{"compound": "4H-SiC", "system": "(F_i + F_i) complex, 4H polytype, charge -1, spin 1/2, about Cs symmetry, nucleus: Si with 4 C at 1.85 to 1.89 Å, 4.36 Å from the atom with the most spin, mean of 2 alike", "method": "PBEsol on HSE06 geometries", "remark": "this charge is never the stable one; the isotropic part lacks core polarization", "A_iso(²⁹Si) [MHz]": -18.3, "anisotropic ²⁹Si hyperfine constant b (A∥ = a + 2b) [MHz]": -2.32}
{"compound": "gas-phase EI fragmentation pathway Ni(C2H4)(CO)2 + e⁻ → [Ni(C2H4)(CO)]⁺ + CO + 2e⁻", "method": "ωB97M-V//ωB97X-D3(BJ)", "remark": "not checked against measurements; far from the other functionals; the double hybrid and the other functionals disagree", "minimum energy thermochemically required for the reaction at 0 K [eV]": 8.23}
{"compound": "adsorbed CH2OH on Co/Si-terminated CoSi2(110)", "method": "rev-vdW-DF2", "total net Bader charge summed over the adsorbate atoms [e]": -0.75, "work function change upon adsorption at one adsorbate per 1.21 nm² [eV]": -0.37, "largest harmonic frequency of the adsorbed species [1/cm]": 3243}
{"compound": "h-ZrRuP", "space_group": "P-62m", "method": "r2SCAN", "lattice constant a [Å]": 6.444, "c-axis lattice parameter [Å]": 3.810, "observed": "a = 6.459, c = 3.778 Å (Fe2P type, 298 K)"}
{"compound": "wurtzite CdSe", "space_group": "P63mc, #186", "system": "point defect H_i", "method": "HSE06", "dNN(H–Se) at q = +1 [Å]": 1.47}
{"compound": "Ba1 Ge3 Mg4", "space_group": "P4/mmm, #123", "system": "r2SCAN lattice parameters and atomic positions", "method": "LAK", "remark": "its Fermi surface is small, so slight doping could change this greatly", "ballistic conductance per unit area across the (001) plane [×10¹⁵ S/m²]": 0.0151, "ballistic conductance per unit area across the (100) plane [×10¹⁵ S/m²]": 0.0192, "ballistic conductance per unit area across the (110) plane [×10¹⁵ S/m²]": 0.0210, "ballistic conductance per unit area across the (101) plane [×10¹⁵ S/m²]": 0.0193, "ballistic conductance per unit area across the (111) plane [×10¹⁵ S/m²]": 0.0205}
{"compound": "non-polar orthorhombic (Pbcn) HfO2 with Fe on 6.25% of the cation sites and compensating vacancies on 1.56% of the O sites", "system": "stress-free, one quasi-random Hf30Fe2O63 cell", "method": "HSE06 on r2SCAN+rVV10 geometries", "remark": "not checked against measurements", "calculated band gap (counting any defect levels) [eV]": 3.97}
{"compound": "polar orthorhombic (Pca21) Hf0.5Zr0.5O2 with Gd on 3.12% of the cation sites and F on 1.56% of the anion sites", "system": "stress-free, one quasi-random Zr16Hf15GdO63F cell, uniform polarization reversal through the tetragonal structure", "method": "LDA", "remark": "the same calculation in r2SCAN+rVV10 missed its lab check; real films switch at far lower fields", "intrinsic coercive field for forward switching, from the steepest slope of the energy path [MV/cm]": 12.7, "intrinsic coercive field for backward switching, from the steepest slope of the energy path [MV/cm]": 13.5}
{"compound": "Ge(110) surface with each topmost Ge atom bonded to one H atom", "system": "etch step (*Ge)(*GeH)2GeH + HF(g) + HF(g) → (*Ge)(*GeH)2GeF + HF(g) + H2(g) (HF replacing H, with a second HF as the proton's relay), simulation cell of 1.36 nm²", "method": "transition-state theory on rev-vdW-DF2//r2SCAN+rVV10", "remark": "r2SCAN+rVV10 missed its lab check on barriers", "common logarithm of the rate coefficient in s⁻¹ for crossing the barrier from the adsorbed state at 25 °C": -4.3, "common logarithm of the rate coefficient in s⁻¹ for crossing the barrier from the adsorbed state at 250 °C": 2.5, "common logarithm of the rate coefficient in s⁻¹ for crossing the barrier from the adsorbed state at 600 °C": 6.0}
{"compound": "2H-MoSe2", "system": "point defect C_i", "method": "DD-RSH-CAM", "remark": "a lower state may be missing; this method missed its lab check", "most positive stable charge state [e]": 0.00, "lower limit of the stable charge states [e]": -2}
{"compound": "near-interfacial V_O in an amorphous Al2O3/SiO2 bilayer, both layers amorphous", "system": "2.1 Å into the amorphous Al2O3 from interface 1, total charge +1, reaction: H in the O vacancy → the vacancy + H on a nearby anion", "method": "HISS + transition-state theory with a kT/h prefactor", "remark": "one path at one site in one model; not checked against measurements", "base-10 logarithm of the zero-point-corrected forward rate in s⁻¹ at 125 °C": -27.4, "base-10 logarithm of the zero-point-corrected forward rate in s⁻¹ at 400 °C": -10.7}
{"compound": "Mo adatom on Cu(111)", "method": "RPBE", "remark": "the same calculation in r2SCAN+rVV10 missed its lab check on barriers", "surface migration energy by the hopping mechanism, easiest direction [eV]": 0.019}